Simulation summary

Calculations on Fe2PtNi (Pmm2) (-0.5% biaxial strain in the (010) plane) with LDA yield a net magnetic moment μ of 1.50 μ_B/atom.
When BiFeO3 (perovskite) is measured, the saturation moment per atom is 0.01 μB (in a saturating field, 5 K, weak ferromagnetism of canted antiferromagnet, epitaxial film, SQUID magnetometry). Calculations on R-phase bismuth ferrite (at 1.5 GPa) with PBE yield a net magnetic moment μ of 0.00 μ_B/atom.
Calculations on the Co-Cu compound CoCu (No. 187) (+2% uniaxial strain along [11-20]) with PBEsol yield a net magnetic moment μ of 0.78 μ_B/atom.
With r2SCAN, we obtain for NiSn2O5 (Cmcm) a net magnetic moment μ of 0.00 μ_B/atom.